Task: estimate the ωB97X-D3(BJ) result for gaseous ZnFBr⁺ (doublet, cation of: bromofluorozinc).
Answer: Zn–F separation 1.713 Å, Zn–Br separation 2.371 Å and bromine–zinc–fluorine angle 180 °

Q: What does PBE0-D3(BJ) give for gaseous ZnFCl?
A: The interatomic distance between the central zinc atom and the fluorine atom of the ligand is 1.726 Å, the interatomic distance between the central zinc atom and the chlorine atom of the ligand is 2.055 Å, the intrinsic atomic orbital partial charge on the central zinc is 1.44 e and the atoms-in-molecules (AIM) charge of the central Zn atom is 1.24 e.